At the DFT (r2SCAN) level, Mg5AgAu2In2 (space group P4/mbm, tetragonal) shows a field gradient Vzz (Au) of 4.70 ×10²¹ V/m², a field gradient's asymmetry (Au) of 0.85, a quadrupole coupling size (Au) of 62.2 MHz and a highest NQR line (Au) of 34.6 MHz. At the DFT (r2SCAN) level, Li4OsH6 (space group R-3c) shows a field gradient Vzz (Os) of 2.78 ×10²¹ V/m², a field gradient's asymmetry (Os) of 0.00, a quadrupole coupling size (Os) of 57.9 MHz and a highest NQR line (Os) of 29.0 MHz. At the r2SCAN+rVV10 level, BaAu2SbSe4 (space group I222, orthorhombic) shows a field gradient Vzz (Au) of -39.2 ×10²¹ V/m² and a field gradient's asymmetry (Au) of 0.12. According to r2SCAN + spin-orbit coupling, ZrCrB4 (space group Cmmm) has a magnetic anisotropy constant of 0.023 MJ/m³ and a magnetic anisotropy energy of 0.0079 meV per magnetic atom. At the r2SCAN with HSE06 band edges level, Mo on V's site in alpha-Mg2V2O7 (space group P21/c) (site 4e at 0.36 0.74 0.03, in the growth that favours it most) (remark: further charges may be stable) shows a formation energy with Fermi level at valence band top (charge +1) of -2.51 eV and a formation energy with Fermi level at valence band top (charge 0) of 1.18 eV. At the DFT (r2SCAN) level, Ir4Pt (space group I4/m, tetragonal) shows a field gradient Vzz (Ir) of -1.26 ×10²¹ V/m², a field gradient's asymmetry (Ir) of 0.25, a quadrupole coupling size (Ir) of 24.9 MHz, a highest NQR line (Ir) of 12.6 MHz, a field gradient Vzz (Pt) of -0.65 ×10²¹ V/m² and a field gradient's asymmetry (Pt) of 0.00. At the DFT (r2SCAN) level, InAl2N3 (space group Cc, monoclinic) (remark: signs depend on the cell's orientation) shows a second-harmonic coefficient (d31) of 1.54 pm/V, a second-harmonic coefficient (d32) of 1.45 pm/V, a second-harmonic coefficient (d12) of -1.39 pm/V, a second-harmonic coefficient (d33) of 1.32 pm/V, a second-harmonic coefficient (d11) of 1.20 pm/V and a second-harmonic coefficient (d13) of 0.16 pm/V. According to r2SCAN+rVV10, P-43n Ag3PO4(110) on Ia-3d Y3Al5O12(110) has a work of separation of 1.64 J/m² and an interface dipole of -0.24 eV.